Formula & Space group & Functional & Energy of formation [eV/atom] \\
\hline
vacancy-ordered double perovskite cesium tellurium chloride & #225 & rev-vdW-DF2 & -1.51 \\
YCu2 & Imma & PBEsol & -0.25 \\
technetium tetrafluoride & #139 & optB86b-vdW & -2.07 \\
AlBAs$_{2}$ & #122 & HSE06 & -0.22 \\